DFT results

Crystal, Symmetry, Functional, Remark, Formation energy [eV/atom]
PdAl3Bi3, I4mm, OFR2, doubtful: it includes the strain energy of another functional's geometry, -0.03
RuNi3Cu3Al, R3m, PET-OMat-S (machine-learned potential), -, -0.01
Pb2STe, C2/m, DFT-HSE06, -, -0.49
MgHF, P4/nmm, RPA@r²SCAN, -, -1.90